Computed values

1. PbBa3N in P4/mmm, tetragonal: r²SCAN, from the Fermi surface mean plasma frequency 2.73 eV
2. NiTaP2 in Pnma, orthorhombic: r²SCAN, from the Fermi surface mean plasma frequency 3.02 eV
3. Au7AgCu2CoO2 in R3m, rhombohedral: r²SCAN+rVV10, from the Fermi surface mean plasma frequency 6.41 eV
4. MgPd2Sn2 in P-4m2: r²SCAN, from the Fermi surface mean plasma frequency 6.13 eV
5. Ca3SnN in Pnma: r²SCAN+rVV10, from the Fermi surface mean plasma frequency 3.04 eV
6. BiPd2Lu5 in I4/mcm, tetragonal: r²SCAN+rVV10, from the Fermi surface mean plasma frequency 2.15 eV
7. Ir5Ni in P-6m2, hexagonal: r²SCAN+rVV10, from the Fermi surface mean plasma frequency 7.26 eV
8. La6Ge2I7 in C2/m, monoclinic: r²SCAN+rVV10, from the Fermi surface mean plasma frequency 1.76 eV